Calculated properties

Cu2 Fe1 Se4 Si1 [I-42m, No. 121] was studied in r²SCAN, where its calculated electronic band gap equals 0.76 eV.

As measured, FeP4 (monoclinic, P21/c) has a band gap of 0.32 eV (300 K, thermal gap, twice the resistivity activation energy, resistivity vs temperature). β-FeP4 [C2/c] was studied in r²SCAN, where its calculated electronic band gap equals 1.10 eV.

Within HSE, K2Se3 [Cmc21] is found to have a calculated electronic band gap of 1.50 eV.

Within r²SCAN, Hf1 N5 Nb1 Ti3 [Cm, No. 8] is found to have a calculated electronic band gap of 0.00 eV.